Computed values

According to r2SCAN+rVV10, the 180° DW on (100) in tetragonal PbTi$_{0.667}$Zr$_{0.333}$O$_3$ (one random arrangement of 180 sites) has a Pb mean bond length (domain interior) of 2.719 Å, a Ti mean bond length (domain interior) of 1.966 Å, a Zr mean bond length (domain interior) of 2.103 Å, an average bond length of Pb at the domain wall of 2.812 Å, an average bond length of Ti at the domain wall of 1.989 Å and an average bond length of Zr at the domain wall of 2.103 Å.
At the r2SCAN+rVV10 level, the 180° DW on (100) in tetragonal PbTi$_{0.917}$Zr$_{0.083}$O$_3$ (one random arrangement of 180 sites) shows a Pb mean bond length (domain interior) of 2.661 Å, a Ti mean bond length (domain interior) of 1.948 Å, a Zr mean bond length (domain interior) of 2.103 Å, an average bond length of Pb at the domain wall of 2.840 Å, an average bond length of Ti at the domain wall of 1.971 Å and an average bond length of Zr at the domain wall of 2.097 Å.